intermediate in the aqueous cleavage of the Si-O bond of Si(CH(CH3)2)(OH)2-OSiH3 (a cluster model of a low-k film or a silane's monolayer) by water, 3 further explicit waters, in pure water, associative path; at this point: adduct by ωB97M-V/SMD//B3LYP-D4 -> Si(central)–O(leaving) Wiberg index 0.54, IAO charge on the central Si atom 1.74 e, partial charge on the leaving oxygen from intrinsic atomic orbital analysis -1.04 e
2nd intermediate of Si-O scission in SiO2 wet etching (etchant H2SO4, water solvent, cluster model Si(OH)3-OSi(OH)3), 3 further explicit waters, etchant at 1 mol/L, its parts already together, associative path; at this point: adduct by ωB97M-V/SMD//B3LYP-D4 -> Si(central)–O(leaving) Wiberg index 0.36, IAO charge on the central Si atom 1.88 e, partial charge on the leaving oxygen from intrinsic atomic orbital analysis -0.85 e
second transition state in the aqueous cleavage of the Si-O bond of Si(OH)2-O in the ring Si(OH)2O(SiH2O)3 (a cluster model of SiO2) by HF, 3 further explicit waters, etchant at 1 mol/L, associative path; at this point: H transfer by ωB97M-V/SMD//B3LYP-D4 -> Si(central)–O(leaving) Wiberg index 0.41, IAO charge on the central Si atom 1.92 e, partial charge on the leaving oxygen from intrinsic atomic orbital analysis -0.91 e
intermediate in the aqueous cleavage of the Si-O bond of Si(OH)-O at a corner of the cage Si4O6, whose other corners bear H (a cluster model of SiO2) by OH⁻, 3 further explicit waters, etchant at 1 mol/L, associative path; at this point: adduct by ωB97M-V/SMD//B3LYP-D4 -> Si(central)–O(leaving) Wiberg index 0.59, IAO charge on the central Si atom 1.84 e, partial charge on the leaving oxygen from intrinsic atomic orbital analysis -1.01 e
first intermediate in the aqueous cleavage of the Si-O bond of Si(OH)2-O in the ring Si(OH)2O(SiH2O)4 (a cluster model of SiO2) by H3PO4, 3 further explicit waters, etchant at 1 mol/L, associative path; at this point: adduct by ωB97M-V/SMD//B3LYP-D4 -> Si(central)–O(leaving) Wiberg index 0.58, IAO charge on the central Si atom 1.87 e, partial charge on the leaving oxygen from intrinsic atomic orbital analysis -1.03 e
third transition state in the aqueous cleavage of the Si-O bond of Si(OH)2-O in the ring Si(OH)2O(SiH2O) (a cluster model of strained SiO2) by acid hydrolysis with H3O⁺, 3 further explicit waters, etchant at 1 mol/L, associative path; at this point: Si-O breaks and 3 H transfers by ωB97M-V/SMD//B3LYP-D4 -> Si(central)–O(leaving) Wiberg index 0.52, IAO charge on the central Si atom 1.88 e, partial charge on the leaving oxygen from intrinsic atomic orbital analysis -1.05 e
transition state in the aqueous cleavage of the Si-O bond of Si(OSiH3)3-OH (a cluster model of SiO2) by HCl, 3 further explicit waters, etchant at 1 mol/L, its parts already together, direct path with no adduct; at this point: Si-Cl forms, Si-O breaks and 2 H transfers by ωB97M-V/SMD//B3LYP-D4 -> Si(central)–O(leaving) Wiberg index 0.18, IAO charge on the central Si atom 1.77 e, partial charge on the leaving oxygen from intrinsic atomic orbital analysis -0.74 e, WBI(Si–Cl, forming) 0.68
the second transition state in the aqueous cleavage of the Si-O bond of Si(OSiH3)2(OH)-OH (a cluster model of SiO2) by HF, 3 further explicit waters, etchant at 1 mol/L, associative path; at this point: 2 H transfers by ωB97M-V/SMD//B3LYP-D4 -> Si(central)–O(leaving) Wiberg index 0.51, IAO charge on the central Si atom 1.90 e, partial charge on the leaving oxygen from intrinsic atomic orbital analysis -0.84 e
third transition state for Si–O bond cleavage in Si(OH)2F-OSi(OH)3 (SiO2 cluster model) by HF in water, 3 further explicit waters, etchant at 1 mol/L, associative path; at this point: Si-O breaks by ωB97M-V/SMD//B3LYP-D4 -> Si(central)–O(leaving) Wiberg index 0.20, IAO charge on the central Si atom 2.01 e, partial charge on the leaving oxygen from intrinsic atomic orbital analysis -0.89 e
second intermediate in the aqueous cleavage of the Si-O bond of Si(OSiH3)2(OH)-OSiH3 (a cluster model of SiO2) by HF with H3PO4, 3 further explicit waters, etchant at 1 mol/L, its parts already together, associative path; at this point: adduct by ωB97M-V/SMD//B3LYP-D4 -> Si(central)–O(leaving) Wiberg index 0.35, IAO charge on the central Si atom 1.93 e, partial charge on the leaving oxygen from intrinsic atomic orbital analysis -0.84 e, new-bond Si–F Wiberg index 0.54
transition state in the aqueous cleavage of the Si-O bond of Si(CH3)3-OSiH3 (a cluster model of a low-k organosilicate) by HF with acetic acid, 3 further explicit waters, etchant at 1 mol/L, its parts already together, direct path with no adduct; at this point: Si-F forms, Si-O breaks and 2 H transfers by ωB97M-V/SMD//B3LYP-D4 -> Si(central)–O(leaving) Wiberg index 0.49, IAO charge on the central Si atom 1.53 e, partial charge on the leaving oxygen from intrinsic atomic orbital analysis -0.98 e, WBI(Si–F, forming) 0.22
second transition state in the aqueous cleavage of the Si-O bond of Si(OH)3-OAl(OH)2(H2O) (a cluster model of a silicate of Al) by HF with H3O⁺, 3 further explicit waters, etchant at 1 mol/L, its parts already together, associative path; at this point: H transfer by ωB97M-V/SMD//B3LYP-D4 -> Si(central)–O(leaving) Wiberg index 0.51, IAO charge on the central Si atom 1.92 e, partial charge on the leaving oxygen from intrinsic atomic orbital analysis -0.99 e
third intermediate in the aqueous cleavage of the Si-O bond of Si(OSiH3)2F-OSiH3 (a cluster model of SiO2) by water (helped by H3PO4), 3 further explicit waters, etchant at 1 mol/L, associative path; at this point: adduct by ωB97M-V/SMD//B3LYP-D4 -> Si(central)–O(leaving) Wiberg index 0.37, IAO charge on the central Si atom 1.93 e, partial charge on the leaving oxygen from intrinsic atomic orbital analysis -0.85 e
third intermediate in the aqueous cleavage of the Si-O bond of Si(OSiH3)F2-OSiH3 (a cluster model of SiO2) by water (helped by ethylenediamine), 3 further explicit waters, etchant at 1 mol/L, associative path; at this point: adduct by ωB97M-V/SMD//B3LYP-D4 -> Si(central)–O(leaving) Wiberg index 0.67, IAO charge on the central Si atom 1.89 e, partial charge on the leaving oxygen from intrinsic atomic orbital analysis -1.02 e
fourth intermediate in the aqueous cleavage of the Si-O bond of SiF3-OB(OH)3⁻ (a cluster model of borosilicate glass) by H3PO4, 3 further explicit waters, etchant at 1 mol/L, associative path; at this point: adduct by ωB97M-V/SMD//B3LYP-D4 -> Si(central)–O(leaving) Wiberg index 0.37, IAO charge on the central Si atom 1.94 e, partial charge on the leaving oxygen from intrinsic atomic orbital analysis -0.71 e
the second transition state in the aqueous cleavage of the Si-O bond of Si(OH)3-OSi(OH)3 (a cluster model of SiO2) by water (helped by H2SO4), 3 further explicit waters, etchant at 1 mol/L, its parts already together, associative path; at this point: H transfer by ωB97M-V/SMD//B3LYP-D4 -> Si(central)–O(leaving) Wiberg index 0.46, IAO charge on the central Si atom 1.88 e, partial charge on the leaving oxygen from intrinsic atomic orbital analysis -0.93 e
first intermediate on the reaction profile for Si-O bond breaking in water with NH3 as the etchant (SiO2 represented by the Si(OH)2F-OSi(OH)3 cluster), 3 further explicit waters, etchant at 1 mol/L, associative path; at this point: adduct by ωB97M-V/SMD//B3LYP-D4 -> Si(central)–O(leaving) Wiberg index 0.66, IAO charge on the central Si atom 1.92 e, partial charge on the leaving oxygen from intrinsic atomic orbital analysis -1.03 e, new-bond Si–N Wiberg index 0.43
the first intermediate in the aqueous cleavage of the Si-O bond of Si(CH3)2(OH)-OSi(OH)3 (a cluster model of a low-k organosilicate) by water, 3 further explicit waters, in pure water, associative path; at this point: adduct by ωB97M-V/SMD//B3LYP-D4 -> Si(central)–O(leaving) Wiberg index 0.47, IAO charge on the central Si atom 1.66 e, partial charge on the leaving oxygen from intrinsic atomic orbital analysis -1.05 e
first transition state in the aqueous cleavage of the Si-O bond of Si(OH)3-OAl(OH)3⁻ (a cluster model of a silicate of Al) by OH⁻, 3 further explicit waters, etchant at 1 mol/L, associative path; at this point: Si-O forms by ωB97M-V/SMD//B3LYP-D4 (remark: continuum solvation is poor at so high a charge) -> Si(central)–O(leaving) Wiberg index 0.79, IAO charge on the central Si atom 1.88 e, partial charge on the leaving oxygen from intrinsic atomic orbital analysis -1.07 e, WBI(Si–O, forming) 0.23
TS1 (Si(OH)2F-OSiH3 + NH3, Si–O cleavage, SiO2 cluster model, aq.), 3 further explicit waters, etchant at 1 mol/L, associative path; at this point: Si-N forms by ωB97M-V/SMD//B3LYP-D4 -> Si(central)–O(leaving) Wiberg index 0.72, IAO charge on the central Si atom 1.97 e, partial charge on the leaving oxygen from intrinsic atomic orbital analysis -1.02 e, WBI(Si–N, forming) 0.13
first intermediate in the aqueous cleavage of the Si-O bond of Si(OH)2(O⁻)-OSiH3 (a cluster model of SiO2 in an alkali) by water (helped by H3PO4), 3 further explicit waters, etchant at 1 mol/L, associative path; at this point: adduct by ωB97M-V/SMD//B3LYP-D4 -> Si(central)–O(leaving) Wiberg index 0.60, IAO charge on the central Si atom 1.88 e, partial charge on the leaving oxygen from intrinsic atomic orbital analysis -1.04 e
first intermediate in the aqueous cleavage of the Si-O bond of Si(OSiH3)2(NH2)-OSiH3 (a cluster model of silicon oxynitride) by H3PO4, 3 further explicit waters, etchant at 1 mol/L, associative path; at this point: adduct by ωB97M-V/SMD//B3LYP-D4 -> Si(central)–O(leaving) Wiberg index 0.70, IAO charge on the central Si atom 1.87 e, partial charge on the leaving oxygen from intrinsic atomic orbital analysis -1.02 e
second activated complex formed as water breaks the Si–O bond of Si(OH)2F-OSiH3 (a cluster mimicking SiO2) with the help of H2SO4 in an aqueous medium, 3 further explicit waters, etchant at 1 mol/L, its parts already together, associative path; at this point: H transfer by ωB97M-V/SMD//B3LYP-D4 -> Si(central)–O(leaving) Wiberg index 0.52, IAO charge on the central Si atom 1.93 e, partial charge on the leaving oxygen from intrinsic atomic orbital analysis -1.00 e
second intermediate in the aqueous cleavage of the Si-O bond of Si(OH)F2-OSi(OH)3 (a cluster model of SiO2) by water, 3 further explicit waters, in pure water, associative path; at this point: adduct by ωB97M-V/SMD//B3LYP-D4 -> Si(central)–O(leaving) Wiberg index 0.65, IAO charge on the central Si atom 1.96 e, partial charge on the leaving oxygen from intrinsic atomic orbital analysis -1.02 e
first intermediate on the reaction profile for Si-O bond breaking in water with HF as the etchant (SiO2 represented by the Si(OSiH3)(OH)2-OSiH3 cluster), 3 further explicit waters, etchant at 1 mol/L, associative path; at this point: adduct by ωB97M-V/SMD//B3LYP-D4 -> Si(central)–O(leaving) Wiberg index 0.66, IAO charge on the central Si atom 1.91 e, partial charge on the leaving oxygen from intrinsic atomic orbital analysis -1.01 e, new-bond Si–F Wiberg index 0.48
second transition state in the aqueous cleavage of the Si-O bond of Si(OH)2-O in the ring Si(OH)2O(SiH2O)4 (a cluster model of SiO2) by HF, 3 further explicit waters, etchant at 1 mol/L, associative path; at this point: Si-O breaks and H transfer by ωB97M-V/SMD//B3LYP-D4 -> Si(central)–O(leaving) Wiberg index 0.40, IAO charge on the central Si atom 1.91 e, partial charge on the leaving oxygen from intrinsic atomic orbital analysis -0.92 e
the second transition state in the aqueous cleavage of the Si-O bond of Si(OH)F2-OSiH3 (a cluster model of SiO2) by F⁻, 2 further explicit waters, etchant at 1 mol/L, associative path; at this point: Si-O forms by ωB97M-V/SMD//B3LYP-D4 -> Si(central)–O(leaving) Wiberg index 0.63, IAO charge on the central Si atom 1.96 e, partial charge on the leaving oxygen from intrinsic atomic orbital analysis -1.03 e, WBI(Si–O, forming) 0.14
the first transition state in the aqueous cleavage of the Si-O bond of Si(OSiH3)2F-OSiH3 (a cluster model of SiO2) by H2PO4⁻, 3 further explicit waters, etchant at 1 mol/L, associative path; at this point: Si-O forms by ωB97M-V/SMD//B3LYP-D4 -> Si(central)–O(leaving) Wiberg index 0.75, IAO charge on the central Si atom 1.95 e, partial charge on the leaving oxygen from intrinsic atomic orbital analysis -1.01 e, WBI(Si–O, forming) 0.18
the second transition state in the aqueous cleavage of the Si-O bond of SiF3-OSiH3 (a cluster model of SiO2) by H3PO4, 3 further explicit waters, etchant at 1 mol/L, associative path; at this point: Si-O forms by ωB97M-V/SMD//B3LYP-D4 -> Si(central)–O(leaving) Wiberg index 0.64, IAO charge on the central Si atom 2.00 e, partial charge on the leaving oxygen from intrinsic atomic orbital analysis -1.00 e, WBI(Si–O, forming) 0.06
second transition state in the aqueous cleavage of the Si-O bond of SiF2-O in the ring SiF2O(SiH2O)4 (a cluster model of SiO2) by H3PO4, 3 further explicit waters, etchant at 1 mol/L, associative path; at this point: H transfer by ωB97M-V/SMD//B3LYP-D4 -> Si(central)–O(leaving) Wiberg index 0.46, IAO charge on the central Si atom 1.97 e, partial charge on the leaving oxygen from intrinsic atomic orbital analysis -0.91 e
the second transition state in the aqueous cleavage of the Si-O bond of Si(OH)3-OSiH3 (a cluster model of SiO2) by HF with H3PO4, 3 further explicit waters, etchant at 1 mol/L, its parts already together, associative path; at this point: H transfer by ωB97M-V/SMD//B3LYP-D4 -> Si(central)–O(leaving) Wiberg index 0.45, IAO charge on the central Si atom 1.92 e, partial charge on the leaving oxygen from intrinsic atomic orbital analysis -0.92 e
first transition state in the aqueous cleavage of the Si-O bond of SiF2-O in the ring SiF2O(SiH2O)4 (a cluster model of SiO2) by F⁻, 3 further explicit waters, etchant at 1 mol/L, associative path; at this point: Si-F forms by ωB97M-V/SMD//B3LYP-D4 -> Si(central)–O(leaving) Wiberg index 0.75, IAO charge on the central Si atom 2.03 e, partial charge on the leaving oxygen from intrinsic atomic orbital analysis -1.01 e, WBI(Si–F, forming) 0.16